At the r2SCAN+D3(BJ) level, the Pt$_3$Hf$_2$(001) surface in I4/mmm (21.8 Å thick film) shows a density of states within about 0.2 eV of the Fermi level of 0.610 states/eV per atom. At the BEEF-vdW level, TlCo$_2$Se$_2$ in I4/mmm shows a density of states within about 0.2 eV of the Fermi level of 0.719 states/eV per atom, a spin polarisation near the Fermi level of 20.37 % and a largest spin moment on one atom of 0.776 μB. Measurements on it find an ordered moment of 0.46 μB (for Co, incommensurate helical structure, moments in ab-plane, neutron diffraction). At the vdW-DF-cx level, the (11-20) surface of CoCu2Al3 in P3m1 (5.4 Å film) shows a density of states within about 0.2 eV of the Fermi level of 0.688 states/eV per atom, a spin polarisation near the Fermi level of -45.45 % and a largest spin moment on one atom of 1.222 μB. According to GGA-PBEsol, the (100) surface of Zr3SiN in Cmcm (3.4 Å film) has a density of states within about 0.2 eV of the Fermi level of 0.929 states/eV per atom. At the GGA-PBEsol level, the In$_2$Te(100) surface in C2/m (12.5 Å thick film) shows a density of states within about 0.2 eV of the Fermi level of 0.256 states/eV per atom. According to GGA-PBEsol, the Pb$_3$ZnCa$_5$(10$\bar{1}$0) surface in P6$_3$/mcm (8.1 Å thick film) has a density of states within about 0.2 eV of the Fermi level of 0.949 states/eV per atom. At the mBEEF level, the PtSeTe(010) surface in P2$_1$/m (3.9 Å thick film) shows a density of states within about 0.2 eV of the Fermi level of 0.654 states/eV per atom. According to HISS, CuAgMg$_4$ in I422 has a density of states within about 0.2 eV of the Fermi level of 0.271 states/eV per atom. According to r²SCAN, the VTiO$_4$(100) surface in I4$_1$md (9.7 Å thick film) has a density of states within about 0.2 eV of the Fermi level of 0.168 states/eV per atom, a spin polarisation near the Fermi level of 99.67 % and a largest spin moment on one atom of 1.458 μB. According to HSE, the (110) surface of Sr3Cu2Ge3 in Cmcm (7.9 Å film) has a density of states within about 0.2 eV of the Fermi level of 0.592 states/eV per atom. At the HSEsol+SOC level, the (110) surface of CaIrGaSn in Cmc21 (11.8 Å film) (remark: doubtful) shows a density of states within about 0.2 eV of the Fermi level of 0.342 states/eV per atom. At the v2-sregTM level, the AuPt$_2$Ca$_3$(100) surface in Cmmm (9.8 Å thick film) shows a density of states within about 0.2 eV of the Fermi level of 0.314 states/eV per atom.